First-principles data

r2SCAN ΔSCF on r2SCAN+rVV10 geometries run on a-SiO₂ with CH₃ bonded to surface Si at 4.1 groups/nm², N atom (in a molecule with no bond to the surface; bonded to C and N) of intact adsorbed 1,2,4-triazole, coverage 0.69 per nm² (remark: not checked against measurements; one small patch, and a learned potential made the glass) finished: core-level N 1s binding-energy shift (relative to N bonded to C and N in gaseous triazole) = -1.71 eV, initial-state part of the N 1s shift (relative to N bonded to C and N in gaseous triazole) = -0.52 eV, final-state (screening) part of the N 1s shift (relative to N bonded to C and N in gaseous triazole) = -1.19 eV